First-principles data

r2SCAN, against HSE06's band edges predicts that the Br interstitial in Y2HfO5 (yttrium hafnium oxide) [Cmcm] has a donor ionization energy ΔED from the conduction band edge of 3.97 eV, an EA − EV of 1.81 eV and an ionisation energy of the defect's deepest level with respect to the closer band edge of 1.81 eV. r2SCAN, against HSE06's band edges gives the Cu interstitial in delta′-SrSiO3 a donor ionization energy ΔED from the conduction band edge of 1.69 eV, an EA − EV of 4.82 eV and an ionisation energy of the defect's deepest level with respect to the closer band edge of 1.69 eV. r2SCAN, against HSE06's band edges predicts that a Ni-for-Al substitution in AgHg2AlS4 (silver mercury aluminum sulfide) [I-42m] has a donor ionization energy ΔED from the conduction band edge of 1.53 eV, an EA − EV of 1.02 eV and an ionisation energy of the defect's deepest level with respect to the closer band edge of 0.55 eV. a hydrogen-like model (on r2SCAN's band mass) gives the Li interstitial in 3C-SiC (remark: a hydrogen-like estimate) a donor ionization energy ΔED from the conduction band edge of 0.04 eV and an ionisation energy of the defect's deepest level with respect to the closer band edge of 0.04 eV. r2SCAN, against HSE06's band edges predicts that a B-for-Ge substitution in BaGe4O9 [P321] has a donor ionization energy ΔED from the conduction band edge of 3.54 eV. r2SCAN, against HSE06's band edges gives the H interstitial in yttrium gallium garnet (Y3Ga5O12) a donor ionization energy ΔED from the conduction band edge of 0.99 eV, an ionisation energy of the defect's deepest level with respect to the closer band edge of 0.99 eV, an EA − EV of 4.36 eV and a formation energy of interstitial H⁺ with the Fermi level at the valence band maximum (H2 gas reference) of -2.06 eV. r2SCAN, against HSE06's band edges gives a N-for-O substitution in rutile SnO2 a donor ionization energy ΔED from the conduction band edge of 2.76 eV, an ionisation energy of the defect's deepest level with respect to the closer band edge of 0.27 eV, an EA − EV of 2.57 eV, a classical capture barrier of 0.79 eV and a peak position of the acceptor luminescence band of 1.67 eV. r2SCAN+rVV10, against HSE06's band edges predicts that the Cl interstitial in InGa7Sb8 (indium gallium antimonide) [F-43m] has a donor ionization energy ΔED from the conduction band edge of 0.33 eV, an EA − EV of 0.29 eV and an ionisation energy of the defect's deepest level with respect to the closer band edge of 0.29 eV.